GGA-PBEsol gives hcp palladium (No. 194) an a-axis lattice constant of 2.718 Å, a c of 4.562 Å, a crystal density of 12.11 g/cm³, a mean NN distance of 2.718 Å and a minimum nearest-neighbour distance for Pd of 2.718 Å. In the lab, Pd (cubic, Fm-3m) shows a density of 12.02 g/cm³ (293 K).